crystal; theory; remark; ΔEr (each adsorbed species calculated separately) [eV]
CHOH_ads → COH_ads + H_ads on aluminum-terminated RuAl(100); r2SCAN+rVV10//rev-vdW-DF2; not checked against measurements; 0.88